{"formula": "Ca2Pt3Sn", "sg": "#166", "case": "iron at the platinum position (Fe_Pt), 1 out of 12", "xc": "DFT (PBEsol)", "lattice parameter along the a axis [angstrom]": 5.586, "cell parameter along the c axis [angstrom]": 12.97, "average of the 12 shortest interatomic distances from the doping site [angstrom]": 2.956, "relative change in mean atomic volume [%]": -0.579}
{"formula": "Ga7P3As4", "sg": "R3m", "case": "neutral Ga vacancy (site 5 of 7), 42-atom cell, from the pure elements", "xc": "r2SCAN meta-GGA", "E_form [eV]": 4.7}
{"formula": "Nb6O", "sg": "#12", "case": "neutral vacant niobium site (Vac_Nb) (site 2 of 2), 28-atom simulation cell", "xc": "HSEsol", "electronic density of states near the Fermi level (within about 0.4 eV) [states/eV per atom]": 0.553}
{"formula": "CaP4", "sg": "#14", "case": "(010) face, t_film = 5.2 Å", "xc": "DFT-LDA", "ionisation energy [eV]": 5.2}
{"formula": "Mg3RhAg2", "sg": "P-3m1", "xc": "MACE-MPA-0 (machine-learned potential)", "elastic tensor component C44 [GPa]": 25.90, "ν_H": 0.319, "longitudinal sound speed in the polycrystalline material [km/s]": 4.241, "S-wave velocity of the polycrystalline material [km/s]": 2.185, "θ_D^el [K]": 282.2}
{"formula": "FeCoPt4Ni6", "sg": "#71", "xc": "r2SCAN meta-GGA", "ΔE_f [eV/atom]": -0.2}
{"formula": "Sc3Rh2PdGa3", "sg": "#157", "case": "neutral gallium antisite on the rhodium site (Ga_Rh), 27-atom supercell, referenced to the pure elements", "xc": "MS2", "remark": "doubtful: it includes the strain energy of another functional's geometry", "E_form [eV]": 0.4}
{"formula": "Sc2NiAg", "sg": "#123", "case": "(110) face, t_film = 6.7 Å", "xc": "PET-OMat-S (machine-learned potential)", "specific surface energy [J/m2]": 1.1}
{"formula": "USb2O6", "sg": "#12", "xc": "rVV10", "calculated minimum direct energy gap [eV]": 1.341}
{"formula": "Cu4Cd2Si2TeSe7", "sg": "#8", "xc": "r2SCAN meta-GGA", "average distance from Te to its 4 nearest neighbors [angstrom]": 2.565, "average distance from Se to its 4 nearest neighbors [angstrom]": 2.476}
{"formula": "Ti3In", "sg": "#139", "case": "(100) face, t_film = 4.0 Å", "xc": "DFT-LDA", "remark": "doubtful: it includes the strain energy of another functional's geometry", "specific surface energy [J/m2]": 1.9}
{"formula": "Pb6SeS3Te2", "sg": "#5", "xc": "r2SCAN meta-GGA", "remark": "doubtful", "directionally averaged hole effective mass (harmonic mean) [m₀]": 0.128}